With PBE, we obtain for HfGeSi4N8 (Pm) (remark: doubtful: it includes the strain energy of another functional's geometry) an energy of mixing from GeSi2N4 and HfSi2N4 in the Pm structure of 13.53 meV/atom.